Compound & Space group & Case & Theory & Remark & Result \\
\hline
amorphous In-Ga-Zn oxide (In:Ga:Zn = 1:2:1) & - & O atom (neighbours Ga at 2.00 Å (which has 6 O), Zn at 2.02 Å (4 O), In at 2.19 Å (6 O), In at 2.19 Å (5 O)), defect-free, quenched sample 8 & r²SCAN ΔSCF & not checked against measurements; a learned potential made the glass & O 1s core-level binding energy shift relative to the O average in the defect-free film -0.24 eV \\
hydroxyl-covered α-Al$_{2}$O$_{3}$(0001) surface bearing 15.3 bridging OH groups nm⁻² & - & reaction O-H* + O-TaCl4* → (O)2TaCl3* + HCl (later ligand exchange; following O-H* + TaCl5 → O-TaCl4* + HCl; the grafted Ta is bonded to one O and two OH of the surface), in-plane supercell area 1.37 nm² & transition-state theory on rev-vdW-DF2//r²SCAN+rVV10 & r2SCAN+rVV10 missed its lab check on barriers; a higher saddle may lie on the way; the products lie above the transition state & log10 of the rate constant in s⁻¹ at 100 °C 6.6; log10 of the rate constant in s⁻¹ at 200 °C 8.0; log10 of the rate constant in s⁻¹ at 300 °C 8.8; log10 of the rate constant in s⁻¹ at 400 °C 9.4 \\
diamond-cubic Si (Fd-3m) with 3.12% of its atoms replaced by V (1.5×10²¹ cm⁻³) & - & neutral dopants in a periodic supercell, undoped r2SCAN lattice parameters, without SOC & LAK on r²SCAN geometries & not checked against measurements; its carriers are neither clearly free nor bound; the valence band edge is ill-defined & centroid of the majority-spin V d resonance in the conduction band, measured from the valence band maximum 1.57 eV; lower band edge of the majority-channel V d resonance in the conduction band with respect to the VBM 1.22 eV; majority-spin V d CB resonance, upper edge above E$_{v}$ 2.23 eV; filling of the majority-spin vanadium d level in the conduction band 0.0 %; V contribution to the V d level in the conduction band, majority-spin channel 57 % \\
amorphous phase of HfAl$_{2}$O$_{5}$ & - & reaction Hf-O + NH3 → Hf-NH2 + H-O of one molecule with one Hf-O bond, averaged over 3 representative bonds & PBE0-D3(BJ) on r²SCAN+rVV10 geometries & the same calculation in r2SCAN+rVV10 missed its lab check on reaction energies; a learned potential made the glass; the search is unsure in glasses with a metal; at some sites the attacked bond doesn't fully break & reaction energy ΔE referenced to the isolated molecule and the bare glass, negative if favorable 1.64 eV \\
MgO (magnesium monoxide) & Fm-3m & nitrogen at the oxygen position neighboring sodium at the magnesium position, charge -1, spin 1/2, about C4v symmetry, nucleus: Na with 5 O at 2.19 to 2.22 Å and 1 N at 2.21 Å, part of the defect, 2.21 Å from the atom with the most spin & HSE & - & sodium-23 electric quadrupole coupling constant eQV_zz/h 1.70 MHz; EFG asymmetry parameter η 0.00; Voronoi spin population of the atom 0.035 electrons; s contribution to the site's PAW-sphere spin magnetisation 0.004 electrons; PAW-sphere p spin population of the atom 0.009 electrons \\
(001) facet of monoclinic-phase HfO$_{2}$, fluorinated to 7.6 bridging F per nm² & - & O atom (bonded to N, and to Hf of the surface) of intact adsorbed N2O, θ = 0.95 nm⁻² & r²SCAN on r²SCAN+rVV10 geometries & one of several forms of this termination; the surface is metastable, as it has a lower form & net Bader charge of the oxygen atom in the ground state -0.42 e; final-state Bader charge of O, including the core-hole charge -0.26 e; change in adsorbate Bader electron population from the ground state to the core-hole state (overestimates electron transfer) 0.13 \\
amorphous SiOCN with 11% H (modelled as Si40O40N18C10H14) & - & reaction Si-C + HCl → Si-Cl + H-C of one molecule with one Si-C bond, at one 1.88 Å bond picked as typical, with the attacked Si bonded to 2 O and 2 C, and the leaving C to 2 H and 2 Si at angles of 106°, 107° and 120° to the bond & rev-vdW-DF2 on r²SCAN+rVV10 geometries & not checked against measurements; the glass is a bond-switching model & energy of the unreacted molecule adjacent to the bond vs. the isolated molecule and guest-free glass -0.43 eV \\
4H-carborundum & - & magnesium at the silicon position neighboring scandium at the silicon position, 4H polytype, charge +1, spin 2, on the hexagonal site of Si and the quasi-cubic site of Si, about Cs symmetry, nucleus: C with 3 Si at 1.85 to 1.87 Å and 1 Mg at 2.12 Å, 5.84 Å from the atom with the most spin, mean of 2 alike & HSE & the ground state is unsure & ¹³C isotropic hyperfine parameter a$_{iso}$ 10.1 MHz; b(¹³C) (where A∥ = a + 2b) 11.4 MHz; Voronoi spin population of the atom 0.490 electrons; s contribution to the site's PAW-sphere spin magnetisation 0.015 electrons; PAW-sphere p spin population of the atom 0.269 electrons \\